First-principles data

HSE06 predicts that P on Si's site next to Sc on Si's site in 4H-SiC [P63mc] (4H polytype, charge +1, spin 1/2, on the quasi-cubic site of Si and the quasi-cubic site of Si, about C1 symmetry, nucleus: Si with 4 C at 1.86 to 1.90 Å, 1.88 Å from the atom with the most spin) has a spin-up minus spin-down electron count in the atom's Voronoi cell of 0.004 electrons, a site-projected net spin of s character (PAW sphere) of -0.003 electrons, a local p-channel spin population (PAW-sphere projection) of -0.007 electrons and a d-projected spin magnetization within the atom's PAW sphere of 0.010 electrons.
HSE06 gives Mg on Hf's site next to S on O's site in monoclinic HfO2 [P21/c] (charge -1, spin 1/2, on the O site with 3 Hf at a mean 2.08 Å, about C1 symmetry, nucleus: Hf with 7 O at 2.05 to 2.27 Å and 1 S at 2.88 Å, 2.88 Å from the atom with the most spin) (remark: this charge is never the stable one) a spin-up minus spin-down electron count in the atom's Voronoi cell of -0.009 electrons, a local p-channel spin population (PAW-sphere projection) of -0.001 electrons and a d-projected spin magnetization within the atom's PAW sphere of -0.008 electrons.